Computed values

Hg3La2Ba (P4/mmm, tetragonal), in the unit cell of CaLa2Hg3 | PBEsol | electronic DOS in a window of about ±0.2 eV centered on the Fermi energy 1.022 states/eV per atom
Pt2PdSrO6 (Cmmm, orthorhombic), biaxial ε∥ = +4.5%, (100) plane | AM05 | electronic DOS in a window of about ±0.2 eV centered on the Fermi energy 0.356 states/eV per atom